First-principles data

cubic Ta$_3$Sn [#223] was studied in DFT-r2SCAN, where its lattice constant a equals 5.293 Å, its density equals 14.81 g/cm³, its mean distance to the nearest neighbour equals 2.725 Å and its mean distance from Sn to its 12 nearest neighbours equals 2.959 Å. As measured, Ta3Sn (Pm-3n) has a = 5.28 Å (A15, high state of order).

Within DFT-PBEsol, orthorhombic BaCuGa$_2$ [#63] is found to have a lattice constant a of 4.102 Å, a lattice constant b of 12.12 Å, a lattice constant c of 7.096 Å, a density of 6.408 g/cm³, a mean distance to the nearest neighbour of 2.683 Å and a mean distance from Ba to its 19 nearest neighbours of 3.673 Å.

Within DFT-r2SCAN, La substituting for Ti (site 3 of 3) in monoclinic Ba$_2$Ti$_6$O$_{13}$ [#12] (site fraction 1/12) is found to have a lattice constant a of 15.63 Å, a lattice constant b of 3.958 Å, a lattice constant c of 9.022 Å, a mean distance from the doped site to its 6 nearest neighbours of 2.415 Å and a change in volume per atom of 3.599 %.

cubic Ba$_2$RuAlO$_6$ [#225] was studied in DFT-r2SCAN (remark: not the ground state), where its lattice constant a equals 7.898 Å.

Within DFT-r2SCAN, Al substituting for As (site 1 of 2) in orthorhombic La$_5$As$_4$S [#69] (site fraction 1/12) is found to have a lattice constant a of 6.154 Å, a lattice constant b of 6.161 Å, a lattice constant c of 30.78 Å, a mean distance from the doped site to its 6 nearest neighbours of 3.123 Å and a change in volume per atom of 0.737 %.

MgPtIn [I4mm] was studied in DFT-r2SCAN, where its lattice constant a equals 3.483 Å, its lattice constant c equals 8.849 Å, its density equals 10.34 g/cm³, its mean distance to the nearest neighbour equals 2.795 Å and its shortest distance between two atoms equals 2.793 Å.

Within DFT-r2SCAN, Sc2SbSe [Pnma] is found to have a lattice constant a of 6.839 Å, a lattice constant b of 4.027 Å, a lattice constant c of 13.59 Å, a density of 5.158 g/cm³, a mean distance to the nearest neighbour of 2.730 Å and a shortest distance between two atoms of 2.619 Å.

Within DFT-r2SCAN, monoclinic HfNb$_6$Mo$_2$ [#12] is found to have a lattice constant a of 10.51 Å, a lattice constant b of 3.265 Å, a lattice constant c of 9.972 Å, a density of 9.607 g/cm³, a mean distance to the nearest neighbour of 2.769 Å and a β of the conventional cell of 110.3 °.